Calculated properties

With r2SCAN+rVV10, we obtain for tricarbonyl(trimethylenemethane)ruthenium adsorbed on a full inhibitor layer of trimethoxy(propyl)silane (bound by Si(nPr)(OMe)3 + H* → SiC5H13O2* + CH4O; 2.0 per nm²), less one molecule per cell, on amorphous TiO2 with 4.1 OH per nm² (1.46 nm² cell) (remark: one patch of a glass that a learned potential made) a closest approach of the molecule's O to any surface Ti atom of 3.49 angstrom, a Δz of the precursor's Ru from the undisturbed layer's top heavy atom, positive above it of 0.1 angstrom and a Bader net charge of the adsorbate of -0.02 e. Calculations on ethanol adsorbed on clean TiSi2(001) with the C54 structure (1.57 nm² cell) with r2SCAN+rVV10 (remark: the slab has a lower form) yield a closest approach of the molecule's O to any surface Ti atom of 2.13 angstrom and a Bader net charge of the adsorbate of -0.01 e. Calculations on WOCl4 adsorbed on clean TiN(100) (1.16 nm² cell) with r2SCAN+rVV10 yield a closest approach of the molecule's O to any surface Ti atom of 2.01 angstrom, a closest approach of the molecule's W to any surface N atom of 2.14 angstrom, a closest approach of the molecule's Cl to any surface Ti atom of 2.42 angstrom, an adsorption-induced elongation of the molecule's longest-stretched W-Cl bond of 12 % and a Bader net charge of the adsorbate of -1.30 e.